Computed values

Q: What does RPBE + transition-state theory with r2SCAN vibrations give for LaSi2 (I41/amd) (0.2 at.% excess La) (remark: the same calculation in r2SCAN missed its lab check on diffusion in compounds; leaves out a mechanism that could be faster; a lower path may exist)?
A: The Arrhenius activation energy at 300 °C of the net-transport (not tracer) diffusivity of La (along c) is 3.88 eV, the log10 of the net-transport (not tracer) diffusivity of La in cm²/s at 100 °C (along c) is -50.8, the log10 of the net-transport (not tracer) diffusivity of La in cm²/s at 300 °C (along c) is -32.5 and the log10 of the net-transport (not tracer) diffusivity of La in cm²/s at 400 °C (along c) is -27.5.